Computed values

Compound, Space group, System, Functional, Remark, Result
H₂* on Al/Rh-terminated RhAl(110) precovered with 13.8 H*/nm², -, supercell area of 1.01 nm², optB88-vdW//rev-vdW-DF2, the same calculation in rev-vdW-DF2 missed its lab check on clean surfaces, E_ads (negative if bound) -0.07 eV
cubic niobium metal (Nb), "Im-3m, No. 229", "carbon interstitial at an edge dislocation with Burgers vector b = 1/2⟨111⟩, Burgers vector b = 1/2⟨111⟩, ξ = ⟨112⟩, glide on (110), linear defect density of 1 per 8.0 Å", PBEsol, -, C nearest-neighbour distance at the dislocation core 2.12 Å; q_Löwdin(C) at the dislocation core -0.66 e; core-centre distance of the minimum-energy site 2.3 Å; percentage excess in Voronoi volume at its preferred site in the pristine core 3.2 %
"rearranged form of bare monoclinic ZrO2(001), after replacing 2.8 O per nm² by 2 Cl each", -, "reaction O(surface) + Cl2(g) → 2 Cl(surface) + 1/2 O2(g), 1.07 nm² cell", r2SCAN+rVV10, "not checked against measurements; a rebuilt layer, which a real surface needn't reach", mean energy change of the reaction on going from zero to this coverage -1.41 eV
periclase (magnesia), -, "substitutional Li on the Mg site neighboring substitutional Li on the Mg site (Li_Mg–Li_Mg), charge 0, spin 1, about D2h symmetry, nucleus: O with 6 Mg at 2.10 to 2.17 Å, 2.77 Å from the atom with the most spin, mean of 2 alike", HSE06, "HSE06, which gave the structure, may spread the hole too far", ¹⁷O A-tensor eigenvalue of smallest magnitude 3.08 MHz; intermediate-magnitude principal value of the ¹⁷O hyperfine tensor 3.10 MHz; ¹⁷O A-tensor eigenvalue of largest magnitude -26.5 MHz; core correction A1c to the ¹⁷O Fermi-contact hyperfine coupling 8.30 MHz
"fluorine incorporated in place of oxygen in an amorphous oxide of In, Ga and Zn in the atomic ratio 1:2:1", -, "site: O, original bonds: O–Ga 1.84 Å, O–Ga 1.87 Å, O–Zn 2.33 Å", HISS, a learned potential made the glass; not checked against measurements; one site in one model, "Fermi level, counted upwards from the conduction band minimum, at which the ion takes two electrons and parts into a neutral O vacancy and a distant ion (charge +1) 0.27 eV"
"defective anatase TiO₂ (16 f.u. cell, 4 Ti → V, 1 Ti vacancy)", -, "most stable configuration found, fully relaxed cell, C2 symmetry", r2SCAN+rVV10, not checked against measurements, VBM O fraction 0.97; fraction of V character at the bottom of the conduction band 0.51; fraction of Ti character at the bottom of the conduction band 0.35; fraction of O character at the bottom of the conduction band 0.14
a single Si adatom on W(211), -, -, PBEsol, not checked against measurements, adsorption energy referenced to the isolated gas-phase atom (negative if bound) -6.610 eV
Si₃N₄ on polar-face Al₀.₂₅Ga₀.₇₅N, -, N atom (bonded to 2 H at 1.01 to 1.04 Å and 2 Si at 1.77 to 1.93 Å; 4.1 Å from the defect's centre; 1.4 Å into the amorphous Si3N4 from the interface at the N face (000-1) of Al0.25Ga0.75N) at an N vacancy (charge +3; 3.7 Å into the amorphous Si3N4 from the interface at the N face (000-1) of Al0.25Ga0.75N) in a stack, HSE06 ΔSCF, atoms' shifts narrowly missed their lab check; one small model of the interface; includes a wider rearrangement of the stack; atoms move off their sites; a bond of the stack has broken, "ΔBE (N 1s, same atom, with defect minus without) 2.95 eV"
Mg-doped wurtzite ZnS with Mg on 50% of cation sites, -, "stress-free, Zn₂₄Mg₂₄S₄₈ SQS supercell, one configuration", HSE06, not checked against measurements, a lattice parameter 3.930 Å; unit-cell edge c 6.373 Å
SiHCl₂–Cl bond-breaking step SiHCl₃* → SiHCl₂* + Cl* on Si-terminated TaSi₂(10-12) with 7.9 CH₃O nm⁻² preadsorbed, -, supercell area of 1.53 nm², harmonic transition-state theory on optB88-vdW//rev-vdW-DF2, "the same calculation in rev-vdW-DF2 missed its lab check on clean surfaces' barriers; the layer has a lower arrangement that the search missed; the surface itself rearranges; counts from the reactant's rearranged layer; the top may be too high, as its layer is in a higher form than the reactant's; the search may have missed a lower arrangement of the layer; may include a further rebuilding of the surface; the barrier may be too low, as DFT didn't follow the whole path", "log10 of the reactive sticking probability at 300 °C, assuming no blocking by the layer -4.5"
"bare tetragonal SrTiO3(001), SrO-ended", -, "ordered monolayer of the sulfonic acid C12H26O3S (R-SO3H → RSO3* + H*, R = dodecyl, H* on a surface anion), 2.2 molecules per square nanometre, with 2 in the computational cell", rev-vdW-DF2, -, "total number of gauche linkages in the tails 0 per cell; average number of molecule–surface bonds 4 per molecule; avg. bond length, adsorbate O to substrate Sr 2.77 Å"
the reaction SiH4* → SiH3* + H* on Ru/Si-terminated CsCl-type RuSi(110) precovered with 8.2 Cl per nm², -, 0.97 nm² cell, optB88-vdW//rev-vdW-DF2, "the same calculation in rev-vdW-DF2 missed its lab check on clean surfaces' barriers; the surface itself rearranges; the layer rearranges into a lower form than its reference; the layer has a lower arrangement that the search missed; the layer rearranges into a higher form than its reference, and a lower one may exist; the search may have missed a lower arrangement of the layer", reverse activation barrier from the separately adsorbed products 0.14 eV
amorphous In-Zn oxide (In:Zn = 1:5), -, "O atom (bonded to 4 Zn; 3.03 Å from the defect) at an O vacancy with one H 3.5 Å away (charge -1; as H on metal; the missing O was bonded to 1 In and 3 Zn; the metals nearest to the vacant site are In at 1.6 Å, Zn at 1.9 Å, Zn at 2.6 Å, Zn at 2.6 Å and Zn at 3.0 Å)", r2SCAN, "not checked against measurements; a learned potential made the glass; metals trap two of the electrons, and in HSE06 such forms are almost never as stable as charge +1; includes a lasting rearrangement of the glass; without the cell's charged background, about 0.2 eV higher per unit of positive charge; with the core hole its sign may differ", initial-state O 1s core-level binding energy shift relative to the O average in the defect-free film 0.22 eV; initial-state oxygen 1s core-electron binding energy minus that of the same atom without the defect 0.37 eV
gas-phase protolysis Pt(CH3)3Cp + HBr → Pt(CH3)2CpBr + CH4, -, -, ωB97X-D3(BJ), -, 298 K reaction entropy at 1 bar -20.5 J/(mol K); ΔZPE of reaction 8.6 kJ mol⁻¹
a single W adatom on Cu(111) with Ni in a quarter of its top layer, -, -, PBEsol, not checked against measurements; the added element's arrangement is assumed, minimum activation energy for surface diffusion by hopping 0.838 eV; exchange diffusion barrier with a surface atom 0.982 eV
GaN(10-10) with each surface Ga terminated by one F and each surface N by one H, -, "etch step *Ga + *NH + HF(g) + NH3(g) → *Ga-F + *NH-H + NH3(g) (HF splitting its H-F bond over Ga and NH, with NH3 as the proton's relay), cell area 0.99 nm²", r2SCAN+rVV10, the saddle covers only a later part of the step; charges from the smooth valence density, transition-state Bader charge q of the reacting gallium atom 1.84 e; transition-state Bader charge q of the reacting fluorine atom -0.77 e
OH on clean F-43m ZnS(110), -, "adsorbed as the whole molecule, 0.82 per square nanometre", r2SCAN+rVV10, "the gap nearly closes, so it's sensitive to the cell and method", shortest bond length between an O atom of the adsorbate and an Zn atom of the surface 2.00 Å; smallest H-acceptor separation among adsorbate-donated O-H···S hydrogen bonds 2.36 Å; maximum change in O–H bond length upon adsorption -0.003 Å
"bilayer MoSSe along the AbA BcB → AbA CaC sliding path (bottom layer Se-Mo-S, top layer S-Mo-Se, read upward)", -, "εxx = εyy = +2%, atomic planes listed from the bottom, A/B/C for anions and a/b/c for cations", rev-vdW-DF2, not checked against measurements, a (fixed at the monolayer value for the given strain) 3.292 Å; change in the electrostatic potential step (top vacuum minus bottom vacuum) 161.6 mV; switchable 2D polarization (half the absolute change in out-of-plane dipole moment per unit area) 0.715 pC/m; 2D elastic coefficient C11 for an individual layer 108.7 N/m; 2D elastic coefficient C12 for an individual layer 25.1 N/m
Mg at the Σ11 (113) symmetric tilt boundary about [1-10] in fcc Rh, -, "solute in place of Rh, solute density per area 8.35 nm⁻²", r2SCAN, -, d_min(Mg-Mg) 2.69 Å; minimum Mg-Rh distance 2.73 Å; Bader charge qB of the Mg impurity 1.58 e; change in grain boundary normal expansion with respect to the clean boundary 0.10 Å
ordered Hf₀.₅Zr₀.₅O₂, "Pc, No. 7", "substitutional C on the O site neighboring substitutional C on the O site (C_O–C_O), polar orthorhombic phase, Hf and Zr in alternate (001) planes, charge +1, spin 1/2, on the O site with 2 Hf and 2 Zr at a mean 2.19 Å and the O site with 2 Hf and 2 Zr at a mean 2.19 Å, about C1 symmetry, nucleus: Zr with 5 O at 2.04 to 2.25 Å and 2 C at 2.24 to 2.27 Å, 2.24 Å from the atom with the most spin", HSE06, "hardly checked against measurements for such a metal; this charge is never the stable one; much of the isotropic part may be the PAW potential's error; the isotropic part is numerically unsure by about 3 MHz; the orbital term is left out, and may be large; the isotropic part lacks core polarization", ⁹¹Zr isotropic hyperfine coupling constant 31.2 MHz
interstitial W atom in a-SiOₓ (x = 1.5), -, average of the lowest-energy sites of the cells, r2SCAN+rVV10 on r2SCAN geometries, not checked against measurements; the glass is a bond-switching model; inside a band, double donor level (2+/+) above Ev -0.01 eV
wurtzite Al0.67Sc0.33N with Y on 16.7% of the cation sites, -, "(0001) film at -1% biaxial strain, one quasi-random Al24Sc16Y8N48 cell, uniform polarization reversal through the layered hexagonal structure", r2SCAN, the same calculation in r2SCAN+rVV10 missed its lab check; real films switch at far lower fields, "homogeneous-switching coercive field from the path's steepest slope, forward 21.8 MV/cm; intrinsic coercive field from the maximum slope of the switching path, backward 22.4 MV/cm"
product complex for the gas-phase ligand-exchange reaction GaF₃ + In(CH₃)₃ → Ga(CH₃)F₂ + In(CH₃)₂F, -, singlet spin state, PBE0-D3(BJ)//ωB97X-D3(BJ), not checked against measurements, "enthalpy minus the summed enthalpies of the isolated reactants, all at 298 K -250.4 kJ mol⁻¹"
regular Si-Si bond with added H and OH near the interface of SiO2 on Si(001) (model 3), -, "z = 1.6 Å into Si, with z = 0 at interface 1", HISS, one site in one model; a lower structure may be missing; its depth differs with its charge; not checked against measurements, ΔE_rxn for passivation against H₂ and O₂ molecules at a mid-gap EF of Si (negative exothermic) -2.97 eV; passivation reaction energy (negative if exothermic) from H2O (Fermi level at mid-gap of Si) -0.21 eV